Simulation summary

Ni₂AgN₄F₅ [#139]; r²SCAN+rVV10; incompressibility 26 GPa
Be₈MgC₃N₂ [#119]; r2SCAN meta-GGA; incompressibility 188 GPa